Sc6O (space group P-31m) by WC => density of states within about 0.2 eV of the Fermi level 1.546 states/eV per atom
CrIr3 (space group Pm-3m), +2% uniaxial strain along [111] by SCAN => density of states within about 0.2 eV of the Fermi level 0.680 states/eV per atom, mean Fermi velocity 5.790 10⁵ m/s, spin polarisation near the Fermi level 38.54 %, largest spin moment on one atom 2.369 μB
La2PtAu (space group R3m) by DFT-PBEsol => density of states within about 0.2 eV of the Fermi level 0.582 states/eV per atom, mean Fermi velocity 3.649 10⁵ m/s, shear modulus (Hill average) 20.15 GPa, Young's modulus (Hill average) 55.19 GPa, elastic constant C11 88.90 GPa, elastic constant C12 59.16 GPa
TiZnIn2 (space group P4/mmm), on the lattice of ScZnIn2 by AM05 => density of states within about 0.2 eV of the Fermi level 0.403 states/eV per atom
Ti2ZrVGe2 (space group P-4m2), -1% biaxial strain in the (001) plane by SG4 => density of states within about 0.2 eV of the Fermi level 0.837 states/eV per atom, energy relative to the unstrained cell 2.839 meV/atom, mean in-plane stress, positive in tension -2.735 GPa
Ge9C (space group R3m), -0.8% uniaxial strain along [0001] by DFT-HSE06 => density of states within about 0.2 eV of the Fermi level 0.052 states/eV per atom, energy relative to the unstrained cell 0.744 meV/atom, uniaxial stress, positive in tension -1.446 GPa
ScZnAg2 (space group P4mm) by DFT (LDA) => density of states within about 0.2 eV of the Fermi level 0.674 states/eV per atom, mean Fermi velocity 3.747 10⁵ m/s
TaW5 (space group Cmmm) by HISS => density of states within about 0.2 eV of the Fermi level 0.213 states/eV per atom, shear modulus (Hill average) 160.4 GPa, Young's modulus (Hill average) 413.3 GPa, Poisson's ratio (Hill average) 0.288, longitudinal speed of sound in a polycrystal 5.324 km/s, transverse speed of sound in a polycrystal 2.905 km/s